Computed values

Within r²SCAN+rVV10, neutral V_N (site 5 of 5) in Al3B2N5 (space group R3m, no. 160) (40-atom cell) is found to have a total magnetic moment per cell of 1 μB and a maximum local spin moment of 0.063 μB. Pd3AgHg3 (space group C2/m, no. 12) was studied in BEEF-vdW, where its V/N equals 19 Å^3/atom. Within optPBE-vdW, Co_Ni in V6IrNi (space group Pm-3, no. 200) (1 in 4) (remark: doubtful: it includes the strain energy of another functional's geometry) is found to have a substitution energy E_sub of -0.2 eV. Ba_Rb (10-fold site) in Rb5CoTeO2 (space group P4/mmm, no. 123) (1 in 20) was studied in DSH, where its maximum local spin moment equals 2.365 μB. Within GGA-PBEsol, a neutral Al vacancy (site 2 of 3) in Y2Pd3AgAl4 (space group P-4m2) (30-atom cell) (remark: doubtful: it relaxed to a cell whose proportions differ from the given one's by over 8%) is found to have a density of electronic states g(E) within roughly 0.4 eV on either side of the Fermi level of 0.596 states/eV per atom. the Cs2TlAs (010) surface (space group P21/m, no. 11) (9.9 Å film) was studied in SCAN, where its CBM depth below vacuum equals 1.7 eV. The (100) surface of Au5Ag2Al (space group Pbam) (14.0 Å film) was studied in GGA-PBEsol, where its WF equals 4.7 eV. A neutral He interstitial in RbGeO6I (space group P312) (27-atom cell, from the pure elements) was studied in HSE, where its defect formation energy equals 0.1 eV. Zn_Ag (site 3 of 4) in Ag7Al (space group Pmmm, no. 47) (1 in 28) was studied in PET-OMAD-S (machine-learned potential), where its substitution energy E_sub equals -0.2 eV. CrPdAs (space group Pnma, no. 62) was studied in v2-sregTM, where its magnetic moment per atom equals 1.0 μB/atom. Ru_Ir in CaIr2RhAl4 (space group R-3m, no. 166) (25% Ru) was studied in HSE, where its density of electronic states g(E) within roughly 0.4 eV on either side of the Fermi level equals 0.184 states/eV per atom. Within r²SCAN, Ag_Mg (next to 6 Mg and 8 Sc) in Mg5Sc6Al (space group Cmmm, no. 65) (1 in 15) is found to have a unit-cell parameter a of 5.009 Å, a lattice parameter b of 15.05 Å, a cell length c of 7.076 Å, an average distance from the dopant site to its 14 nearest neighbors of 3.275 Å and a lattice volume change on a per-atom basis of -1.063 %. Within r²SCAN, a neutral Cd interstitial in Mg2Cd2Se3Te (space group Cm) (32-atom cell, from the pure elements) is found to have a defect formation energy of 2.4 eV. Within GGA-PBEsol, HfZrNb2N4 (space group P3m1) is found to have a lowest optical phonon frequency at Γ (imaginary shown as negative) of 101.0 cm-1. Within r²SCAN, HfCuGaAl (space group Pmmm, no. 47) is found to have a unit-cell parameter a of 3.921 Å, a lattice parameter b of 3.948 Å and a cell length c of 4.054 Å. FrAlPo2 (space group C2/c) was studied in HSE12, where its calculated electronic band gap equals 2.4 eV. P_S (2-fold site) in PdGeS2Se (space group C2/m, no. 12) (1 in 12) was studied in HSE (remark: doubtful: it includes the strain energy of another functional's geometry), where its substitution energy E_sub equals 1.7 eV. the TiIrZnGa (110) surface (space group F-43m, no. 216) (8.6 Å film) was studied in WC, where its WF equals 4.5 eV. Neutral V_Au (site 2 of 5) in Mg2Au9 (space group P-1, no. 2) (33-atom cell, Mg-rich) was studied in HSE (remark: doubtful: it includes the strain energy of another functional's geometry), where its defect formation energy equals 0.4 eV. Within r²SCAN, Li substituting for Ni in CoNi2Ga6 (space group P-3m1) (1 in 8) (remark: doubtful) is found to have a substitution energy E_sub of 1.0 eV. V2W (space group Fd-3m) was studied in r²SCAN, where its density of electronic states g(E) within roughly 0.4 eV on either side of the Fermi level equals 0.607 states/eV per atom. Within r²SCAN, Sr2Ni2Sn2N (space group C2/m) is found to have a V/N of 22 Å^3/atom. Ge substituting for Si in SrSiO3 (space group Pna21) (1 in 8) was studied in TM (remark: doubtful: it includes the strain energy of another functional's geometry), where its substitution energy E_sub equals 3.5 eV. Within HSE, neutral V_Se in TaPtSe2Te2 (space group P-3m1, no. 164) (24-atom cell) is found to have a density of electronic states g(E) within roughly 0.4 eV on either side of the Fermi level of 0.389 states/eV per atom.